Within HSE, a Ga vacancy with added H near the interface of Al2SiO5 on GaN(0001) (3.5 Å into the GaN from interface 1, the Ga face, (0001), of GaN against Al2SiO5) (remark: one site in one model; the defect moves or rebonds away from this site; includes a wider rearrangement of the stack; an unsure charge correction; this method missed its lab check) is found to have a thermodynamic charge transition level ε(+4/+3) referenced to the GaN valence band maximum of 0.65 eV, a thermodynamic charge transition level ε(+3/+2) referenced to the GaN valence band maximum of 1.65 eV and a thermodynamic charge transition level ε(+3/-1) referenced to the GaN valence band maximum of 1.65 eV.
V_N near the Al2O3/GaN(0001) interface (1.5 Å into the GaN from interface 1, the Ga face, (0001), of GaN against Al2O3) was studied in HISS (remark: one site in one model; a metastable level in HSE06; the defect moves or rebonds away from this site; includes a wider rearrangement of the stack; a lower state of another sort isn't counted; the same calculation in HSE06 missed its lab check), where its thermodynamic charge transition level ε(+3/+2) referenced to the GaN valence band maximum equals 2.59 eV.
the H-decorated V_O near the interface between SiO2 and the polar GaN surfaces (1.2 Å into the amorphous SiO2 from interface 1, the Ga face, (0001), of GaN against SiO2) was studied in r²SCAN (remark: one site in one model; includes a wider rearrangement of the stack; the same calculation in HSE06 missed its lab check), where its thermodynamic charge transition level ε(+1/-1) referenced to the GaN valence band maximum equals 2.27 eV.
Within r²SCAN, F on N's site with added H near the interface of Si3N4 on the polar faces of GaN (3.2 Å into the GaN from interface 1, the Ga face, (0001), of GaN against Si3N4) (remark: one site in one model; a metastable level in HSE06; its depth differs with its charge; the same calculation in HSE06 missed its lab check) is found to have a thermodynamic charge transition level ε(+3/+2) referenced to the GaN valence band maximum of 1.73 eV.